Simulation summary

DFT-r2SCAN gives BiAs2S4 (space group P1) a powder d_eff of 63.1 pm/V, a max. d_SHG (all polarizations parallel) of 131 pm/V and a nonlinear optical Miller delta δ_M of 0.101 pm/V.

DFT-r2SCAN predicts that gamma-Hf(H2PO4)(PO4)·2H2O has a powder d_eff of 0.13 pm/V, a max. d_SHG (all polarizations parallel) of 0.27 pm/V and a nonlinear optical Miller delta δ_M of 0.043 pm/V.